DFT results

1. PbGe12Si11O48 (space group C2): r2SCAN density 3.75 g/cm3, formation energy with respect to competing phases 69 meV/atom, atomisation energy per atom 5.52 eV/atom